DFT results

Formula & Space group & Method & net magnetization [T] \\
\hline
Li2Tl2PuS4 & C2/m & r²SCAN & 0.22 \\